Simulation summary

4H-carborundum (P6₃mc), erbium substituting for carbon, 4H polytype, quasi-cubic (k) C site, charge +3, Er relaxed off the site, like an interstitial beside a vacancy, no free-carrier scattering, 1e20 defects/cm³, averaged over directions by r2SCAN + T-matrix and Boltzmann transport (remark: this method missed its lab check on dopants that give free carriers) → lattice thermal conductivity κ_L at 300 K in the mass-only approximation for defect scattering 138 W/mK